[r2SCAN] SnZnAu3Fe3Mo in #99: formation energy = -0.02 eV per atom
[r²SCAN+rVV10] RuNbSe4 in #10: density = 6.69 g/cm³, cohesive energy = 4.67 eV/atom, states at Fermi level = 0.465 per eV per atom
[r²SCAN+U] GaScMgO4 in #91: formation energy = -3.03 eV per atom
[r2SCAN] Fe3ErB2 in #191: shear modulus = 105 GPa, Young's modulus = 257 GPa
[r2SCAN] AlPO4 (aluminum phosphate) in #4, (10-1) face: surface energy = 0.74 J/m²
[r²SCAN+rVV10] HfMoO5 in P-1: volume = 12.0 Å³ per atom
[diffusion Monte Carlo on cohesion (with LDA's fixed nodes, against r²SCAN)] Sr2SbI in R-3m: correction by diffusion Monte Carlo to the cohesive energy = -0.02 eV per atom
[r²SCAN+U] Mo2O5P in #141: shear modulus = 68 GPa, Young's modulus = 179 GPa